First-principles data

crystal, space group, theory, remark, mixing energy relative to VW3 and NbW3 in the Fm-3m structure [meV per atom]
NbV2W9, Immm, BLYP, doubtful: it includes the strain energy of another functional's geometry, 8.449